Simulation summary

AlInO3 (R3c) by PBEsol → theoretical E_g^dir 2.395 eV
CdZnCa4Li2 (R-3m), -1.5% biaxial strain in the (0001) plane by PBEsol → out-of-plane strain ε_⊥ for the (0001) orientation 0.983 %
TiGe (F-43m), on the lattice of SnGe by LAK → theoretical band-gap energy 0.73 eV
ordered Ge0.25Sn0.375Si0.375 (R3m), at 2 GPa by PBEsol → cell volume per atom 25.2 Å^3/atom
Si2CO6 (C2), -1.5% biaxial strain in the (001) plane, other dimensions held by LDA → mean NN distance 1.476 Å, minimum first-shell distance around O 1.373 Å, maximum distance from O to its first-shell neighbors 1.606 Å
CoRhMoNb (Pmmm), at 7.5 GPa by PBE → lattice parameter along the a axis 3.791 Å, b lattice parameter 3.824 Å, cell parameter along the c axis 3.861 Å, calculated density 10.40 g/cm³, mean NN distance 2.692 Å
CoPtGeSi (Pmc2_1) by SevenNet-0 (machine-learned potential) → cell volume per atom 14.2 Å^3/atom
Ni2Co2Zr3Si5 (Pmm2) by AM05 → theoretical band-gap energy 0.00 eV
ferric oxide (R-3c), -4.5% biaxial strain in the (0001) plane by PBE+U → density of states within about 0.2 eV of the Fermi energy 0.617 states/eV per atom, degree of spin polarisation around E_F -21.21 %, maximum local spin moment 2.566 Bohr magnetons; vs experimental value: unstrained Fe2O3 (α, corundum, R-3c): ordered moment = 5 μB (for Fe, approximate, neutron diffraction)
K4P3Br3 (Cm), at 4.5 GPa by PBE → calculated density 2.870 g/cm³, mean NN distance 2.722 Å, minimum first-shell distance around K 3.006 Å, volumetric strain -33.26 %
Sc3BN4 (P3m1) by LDA → cell volume per atom 12.0 Å^3/atom
MgZrO3 (Pm-3m) by TPSS → theoretical band-gap energy 0.77 eV